{"compound": "Ti3Pt3Ge2Sn", "space_group": "I-4m2", "method": "DFT-r2SCAN", "remark": "doubtful", "mean electronic dielectric constant ε∞": 17.92, "n∞ (orientational average)": 4.233}